{"compound": "Cu8GaAl2", "space_group": "C2/m", "method": "r2SCAN", "unscreened plasma energy of free electrons [eV]": 7.70, "least unscreened plasma energy over polarisations [eV]": 7.34, "lowest plasmon [eV]": 16.58, "plasmonic quality −ε1/ε2 at 633 nm": 1.1, "sunlight absorbed by an opaque piece [%]": 23, "daylight through a 10 nm film [%]": 36}
{"compound": "MnNi3Pt12", "space_group": "P4/mmm", "method": "r2SCAN", "formation energy [eV/atom]": -0.19}